Simulation summary

1. monoclinic Hf3V4N7 (#12), on the lattice of Hf3Nb4N7: r2SCAN+SOC theoretical band gap 0.00 eV
2. rock-salt zinc sulphide (#225), -0.8% biaxial strain in the (001) plane: PBEsol density of states within about 0.2 eV of the Fermi energy 0.233 states/eV per atom, ⟨v_F⟩ 3.688 10⁵ m/s, strain energy 1.261 meV/atom, half-trace of the in-plane stress tensor (compression negative) -1.384 GPa